{"formula": "Ga6Co3RuFe2", "sg": "C2/m, #12", "xc": "SevenNet-l3i5 (machine-learned potential)", "incompressibility [GPa]": 159}
{"formula": "Ag2MgBa3", "sg": "P4/mmm, #123", "xc": "PET-MAD-S 1.6 (machine-learned potential)", "incompressibility [GPa]": 25}
{"formula": "Pb6S5Se", "sg": "C2/m, #12", "xc": "SevenNet-l3i5 (machine-learned potential)", "incompressibility [GPa]": 51}
{"formula": "Ti2Sr2Ba2Te7Se", "sg": "P1, #1", "xc": "PET-OMat-S (machine-learned potential)", "incompressibility [GPa]": 21}
{"formula": "Sn3CdTe4", "sg": "P4/mmm, #123", "xc": "GGA-PBEsol", "incompressibility [GPa]": 49}
{"formula": "AuAgRh4La4", "sg": "C2/m, #12", "xc": "PET-OMat-S (machine-learned potential)", "incompressibility [GPa]": 73}
{"formula": "Ag2B", "sg": "P63/mmc, #194", "xc": "GGA-PBEsol", "incompressibility [GPa]": 128}
{"formula": "HfSc2N3", "sg": "I4/mmm, #139", "xc": "GGA-PBEsol", "incompressibility [GPa]": 239}
{"formula": "SnPtY", "sg": "P63mc, #186", "xc": "HSE", "incompressibility [GPa]": 106}
{"formula": "A15 Nb3Pt", "sg": "Pm-3n", "xc": "GGA-PBEsol", "incompressibility [GPa]": 225}
{"formula": "Cu3AgBr4", "sg": "P-43m", "xc": "PET-OMat-S (machine-learned potential)", "incompressibility [GPa]": 40}
{"formula": "SrCaF2", "sg": "R-3m", "xc": "LDA", "incompressibility [GPa]": 57}
{"formula": "TiW4C5", "sg": "P-6m2, #187", "xc": "GGA-PBEsol", "incompressibility [GPa]": 363}
{"formula": "BiCaSrSbO6", "sg": "R3, #146", "xc": "SevenNet-0 (machine-learned potential)", "incompressibility [GPa]": 117}
{"formula": "Pt6TiMg", "sg": "P4/mmm, #123", "xc": "EAM (force field)", "incompressibility [GPa]": 204}
{"formula": "TlIn3H4O4", "sg": "P1", "xc": "HSE06+D3(BJ)", "incompressibility [GPa]": 31}